Computed values

Within r²SCAN, a near-interface H_i at the GaN(0001)/Al2O3 interface (2.0 Å inside the amorphous Al2O3 from interface 2, where it meets the N face (000-1) of GaN, charge +1 geometry bonded to 1 O, charge -1 geometry bonded to 2 Al) (remark: one site in one model; its depth differs with its charge; the same calculation in HSE06 missed its lab check) is found to have a thermodynamic charge-state transition energy (+1/-1) from the valence band top of GaN of 1.93 eV.